DFT results

With r²SCAN+rVV10, we obtain for MoO5Sn (Pbcn, #60) a formation energy from the elements of -1.98 eV per atom. With DFT-r2SCAN, we obtain for C6Mo4TcW (P-62m, #189) a formation energy from the elements of -0.14 eV per atom. With r²SCAN+rVV10, we obtain for SrAuSb (P63/mmc) a formation energy from the elements of -1.00 eV per atom. Calculations on Ni3O5V (Cm, #8) with r²SCAN+U yield a formation energy from the elements of -1.59 eV per atom. Calculations on MnFe3C (Pm-3m) with DFT-r2SCAN yield a formation energy from the elements of 0.15 eV per atom. With DFT-r2SCAN, we obtain for Na4NbO5 (C2/c) a formation energy from the elements of -2.09 eV per atom. Calculations on CmSBr (Pmmn, #59) with r²SCAN+rVV10 yield a formation energy from the elements of -2.15 eV per atom. With r²SCAN+U, we obtain for HfNiO3 (R3c, #161) a formation energy from the elements of -2.77 eV per atom. When Bi2S3 (bismuthinite, Pnma) is measured, the formation enthalpy is -143.1 kJ/mol. Calculations on Bi2S3 (R-3m) (no spin) with r²SCAN+rVV10 yield a formation energy from the elements of -0.42 eV per atom. Calculations on OSe4SnSr3 (Cmc21, #36) with DFT-r2SCAN yield a formation energy from the elements of -1.92 eV per atom. Calculations on F7LaV (P21/c, #14) with r²SCAN+U+rVV10 yield a formation energy from the elements of -3.66 eV per atom. Calculations on Co2La2S5 (Cmc21, #36) with HSE06+D3 yield a formation energy from the elements of -1.77 eV per atom. Calculations on Ti3Mn (Pm-3n) with DFT-r2SCAN yield a formation energy from the elements of 0.00 eV per atom. Calculations on Mn2Se4Ti (Cmmm, #65) with DFT-r2SCAN yield a formation energy from the elements of -1.04 eV per atom. With r²SCAN+U, we obtain for LiCoBr2F (Amm2) a formation energy from the elements of -1.44 eV per atom. Calculations on Ca3V2O7 (Cmc21) with r²SCAN+U yield a formation energy from the elements of -2.99 eV per atom.